{"formula": "MnCuZnGa", "sg": "#47", "xc": "r2SCAN meta-GGA", "maximum spin moment within an atomic sphere [μB]": 3.48}
{"formula": "MoOF", "sg": "#12", "xc": "r2SCAN+U+rVV10", "maximum spin moment within an atomic sphere [μB]": 1.70}
{"formula": "YCrO3", "sg": "R-3c", "xc": "r2SCAN+U", "maximum spin moment within an atomic sphere [μB]": 2.36, "splitting between spin-up and spin-down bands averaged over the top 1 eV of filled states [eV]": 0.032, "avg. spin splitting (CBM to CBM + 1 eV) [eV]": 0.017, "energy of the most stable non-altermagnetic spin configuration with respect to the most stable altermagnetic one [meV per magnetic atom]": 13, "experiment": "YCrO3 (orthorhombic perovskite, Pnma): ordered moment = 3 μB (for Cr, neutron diffraction)"}
{"formula": "Ba3CrZr2O9", "sg": "#12", "xc": "r2SCAN+U", "maximum spin moment within an atomic sphere [μB]": 1.71}
{"formula": "LaVOS2", "sg": "#12", "xc": "r2SCAN meta-GGA", "maximum spin moment within an atomic sphere [μB]": 1.75}
{"formula": "CsOsH2Br8", "sg": "P-1", "xc": "r2SCAN+rVV10", "maximum spin moment within an atomic sphere [μB]": 1.64}
{"formula": "Ti6FeRu", "sg": "#139", "xc": "r2SCAN meta-GGA", "maximum spin moment within an atomic sphere [μB]": 1.08}
{"formula": "AgVTe4", "sg": "#12", "xc": "r2SCAN+rVV10", "maximum spin moment within an atomic sphere [μB]": 1.93}
{"formula": "Y3Co3In", "sg": "#63", "xc": "r2SCAN meta-GGA", "maximum spin moment within an atomic sphere [μB]": 1.39}
{"formula": "Ba2MnZrSe5", "sg": "#36", "xc": "r2SCAN+rVV10", "maximum spin moment within an atomic sphere [μB]": 4.13, "energy of the most stable non-altermagnetic spin configuration with respect to the most stable altermagnetic one [meV per magnetic atom]": -34}
{"formula": "CrRh4ZnGa2", "sg": "#123", "xc": "r2SCAN meta-GGA", "maximum spin moment within an atomic sphere [μB]": 2.78}
{"formula": "Ti3Co2In", "sg": "#123", "xc": "r2SCAN meta-GGA", "maximum spin moment within an atomic sphere [μB]": 1.31}
{"formula": "KGdO2", "sg": "R-3m", "xc": "r2SCAN meta-GGA", "maximum spin moment within an atomic sphere [μB]": 6.86}
{"formula": "ScHfFeRh", "sg": "#99", "xc": "r2SCAN meta-GGA", "maximum spin moment within an atomic sphere [μB]": 0.93}
{"formula": "LaCo2Ge2", "sg": "#139", "xc": "r2SCAN meta-GGA", "maximum spin moment within an atomic sphere [μB]": 1.15}
{"formula": "MnIn5", "sg": "#140", "xc": "r2SCAN meta-GGA", "maximum spin moment within an atomic sphere [μB]": 3.82}
{"formula": "Li4Cr3Sn2V3O16", "sg": "P1", "xc": "r2SCAN+U", "maximum spin moment within an atomic sphere [μB]": 2.41}
{"formula": "La6CoCl10", "sg": "#2", "xc": "r2SCAN+rVV10", "maximum spin moment within an atomic sphere [μB]": 0.49}
{"formula": "stoiberite (Cu5V2O10)", "xc": "r2SCAN+U", "maximum spin moment within an atomic sphere [μB]": 0.70, "energy of the most stable non-altermagnetic spin configuration with respect to the most stable altermagnetic one [meV per magnetic atom]": -1.3}
{"formula": "ScFe4As12", "sg": "#204", "xc": "r2SCAN meta-GGA", "maximum spin moment within an atomic sphere [μB]": 0.73, "energy of the most stable non-altermagnetic spin configuration with respect to the most stable altermagnetic one [meV per magnetic atom]": -12}
{"formula": "RbBa2NpO5", "sg": "#71", "xc": "r2SCAN+U", "maximum spin moment within an atomic sphere [μB]": 1.84}
{"formula": "Fe3(BO3)F3", "sg": "#176", "xc": "r2SCAN+U", "maximum spin moment within an atomic sphere [μB]": 3.41}
{"formula": "AcCuIrO5", "sg": "#2", "xc": "r2SCAN+U", "maximum spin moment within an atomic sphere [μB]": 0.79, "energy of the most stable non-altermagnetic spin configuration with respect to the most stable altermagnetic one [meV per magnetic atom]": -7.8}
{"formula": "MnPd3Zn2", "sg": "#65", "xc": "r2SCAN meta-GGA", "maximum spin moment within an atomic sphere [μB]": 4.12}